compound  space group  theory  result
TiCuIn  P6_3/mmc, hexagonal  r2SCAN  interband ε2 (3 eV) 8.5; interband ε2 (5 eV) 12
La8P3NTe4  R-3m, rhombohedral  r2SCAN+rVV10  colour CIELAB (L*) 58; colour CIELAB (a*) -5; colour CIELAB (b*) -2; colour CIELAB (C*) 6
AuAsOS  P21  r2SCAN  nearest neighbours (As–O) 1.77 Å; nearest neighbours (Au–S) 2.28 Å
Cs2CuFe3F12  P-1, triclinic  r2SCAN+U  electron density of states mass 7.8 m_e; effective density of conduction states at 300 K 5.5e+20 per cm³; distance to the next conduction band of its spin 0.47 eV; distance to the conduction bottom of the other spin 0.36 eV; hole mass 27 m_e; hole density of states mass 13 m_e
Ca2Pd5Cu5  Pmmm  r2SCAN  mean Bader basin volume (Ca) 13.2 Å³; mean Bader basin volume (Pd) 18.9 Å³; mean Bader basin volume (Cu) 14.7 Å³
InSbS  C2/m, monoclinic  r2SCAN+rVV10  shear modulus 11.3 GPa; Young's modulus 28.4 GPa; Poisson ratio 0.26; density 5.05 g/cm³; hydrostatic bulk modulus 18.0 GPa; universal anisotropy index 2.8
Fe2Te4O11  P21/c  r2SCAN+U  magnetic moment 0.00 μB per atom
Y2TiIr4Ga3  P-4m2, tetragonal  r2SCAN  unscreened plasma energy of free electrons 3.14 eV; least unscreened plasma energy over polarisations 2.23 eV; lowest plasmon 14.82 eV; sunlight absorbed by an opaque piece 46 %; daylight through a 10 nm film 24 %; width of hyperbolic range 0.00 eV